Calculations on LaYRh2In4 (space group C2/m) with r2SCAN (remark: doubtful) yield a minimum first-shell coordination distance d_min of Rh of 2.702 Å and a longest center-to-vertex distance in the Rh coordination polyhedron of 3.244 Å. With PBEsol, we obtain for RhCoRu2Ni2 (space group No. 8) a minimum first-shell coordination distance d_min of Rh of 2.552 Å and a longest center-to-vertex distance in the Rh coordination polyhedron of 2.640 Å. Calculations on WCo4Rh4 (space group No. 8) with PBEsol yield a minimum first-shell coordination distance d_min of Rh of 2.526 Å and a longest center-to-vertex distance in the Rh coordination polyhedron of 2.665 Å.